{"formula": "W-Co compound WCo2", "sg": "#63", "xc": "DFT-PBEsol", "minimum optical phonon frequency ω_min at the Γ point (imaginary modes negative) [cm^-1]": 113.2}
{"formula": "ordered Rb2Se0.5Te0.5", "sg": "#166", "xc": "vdW-DF3-opt1", "minimum optical phonon frequency ω_min at the Γ point (imaginary modes negative) [cm^-1]": 34.14}
{"formula": "ordered In0.8Al0.2N", "sg": "#44", "case": "+2.4% uniaxial strain along [010], other dimensions held", "xc": "DFT-r2SCAN", "minimum optical phonon frequency ω_min at the Γ point (imaginary modes negative) [cm^-1]": 82.99}
{"formula": "TiTa2WN4", "sg": "P3m1", "xc": "PET-OMAD-S (machine-learned potential)", "minimum optical phonon frequency ω_min at the Γ point (imaginary modes negative) [cm^-1]": 90.14}